[mBEEF] TaPtAl (space group F-43m): calculated smallest direct gap = 0.533 eV
[hybrid DFT (HSE06)] rhombohedral Be₃ZnSeTe₃ (space group R3m, rhombohedral): calculated smallest direct gap = 2.450 eV